Q: What does PBE+D3(BJ) give for Sn4ZrSe9Te (P3m1)?
A: The ΔE<sub>f</sub> is -0.53 eV per atom.

Task: estimate the DFT (PBEsol) result for monoclinic Au<sub>3</sub>Li<sub>2</sub>Cl<sub>6</sub> (#12) (remark: doubtful: it includes the strain energy of another functional's geometry).
Answer: ΔE<sub>f</sub> -0.63 eV per atom

Task: estimate the LAK result for MgPd3 (Cmmm) (remark: doubtful: it includes the strain energy of another functional's geometry).
Answer: ΔE<sub>f</sub> -0.38 eV per atom

Task: estimate the LAK result for monoclinic NaHTeO<sub>4</sub> (#14) (remark: doubtful: it includes the strain energy of another functional's geometry).
Answer: ΔE<sub>f</sub> -1.28 eV per atom

Q: What does PET-OMat-S (machine-learned potential) give for tetragonal Mn<sub>2</sub>Cr<sub>2</sub>C (#123)?
A: The ΔE<sub>f</sub> is 0.06 eV per atom.

Q: What does r2SCAN meta-GGA give for NaSbSTe (Pmm2) (remark: doubtful: it includes the strain energy of another functional's geometry)?
A: The ΔE<sub>f</sub> is -0.52 eV per atom.

Task: estimate the DFT (PBEsol) result for HfSiC2 (P63mc).
Answer: ΔE<sub>f</sub> -0.02 eV per atom

Q: What does MACE-MPA-0 (machine-learned potential) give for TlGaSeTe (Pm)?
A: The ΔE<sub>f</sub> is -0.48 eV per atom.